compound & space group & system & theory & remark & relative change in theoretical tensile strength σ$_{th}$ vs. the pure host [%] \\
\hline
TiN & Fm-3m & ordered alloy with V on 1 of 8 Ti sites, neutral Ti7VN8 cell of symmetry Fm-3m, in tension along [100], other stresses relaxed & r2SCAN & not checked against measurements; earlier instabilities weren't tested; the pure host has one before its peak; too small to tell from the k-mesh's error & -0.1 \\